Simulation summary

compound & symmetry & system & theory & remark & result \\
\hline
Zr3CuAl3Si2 & #189 & - & PET-MAD-S 1.6 (machine-learned potential) & - & minimum optical phonon frequency ω_min at the Γ point (imaginary modes negative) -82.88 cm-1 \\
YNbSi & #129 & - & GAM & - & DOS near EF (about ±0.4 eV) 0.801 states/eV per atom \\
Y4IrIn & #216 & - & HSE12s & - & DOS near EF (about ±0.4 eV) 0.670 states/eV per atom \\
V2RhC & #160 & (11-20)-oriented surface, 8.5 Å film & GGA-PBEsol & - & DOS near EF (about ±0.2 eV) 0.904 states/eV per atom \\
La6P3As2Bi & #12 & Bi_i⁰ center, 36-atom cell & HSE & - & computed E_gap (HOMO-LUMO) 0.000 eV \\
LaNiAs2 & #129 & (100)-oriented surface, 9.9 Å film & mBEEF & doubtful: it includes the strain energy of another functional's geometry & surface energy γ 0.90 J m-2 \\
Y5Sn3 & #140 & (101)-oriented surface, 13.5 Å film & HSE & - & DOS near EF (about ±0.2 eV) 0.729 states/eV per atom \\
CuBSSe & #24 & Al_B center, 1 in 10 & DD-r2SCANH & - & computed max. energy gap near EF 2.670 eV; computed E_gap (HOMO-LUMO) 2.670 eV \\
K2TlInO4 & #10 & Ga_In center, 1 in 4 & HSE & - & computed max. energy gap near EF 2.584 eV; computed E_gap (HOMO-LUMO) 2.584 eV \\
Ti5AlPb2 & #140 & (101)-oriented surface, 11.6 Å film & WC & - & computed energy gap 0.00 eV \\
TiPd9Te2 & #123 & v_Te⁰ center, 24-atom cell & optB88-vdW & - & DOS near EF (about ±0.4 eV) 0.836 states/eV per atom \\
Hf3Fe2Cu & #123 & - & r²SCAN & - & formation energy -0.11 eV per atom \\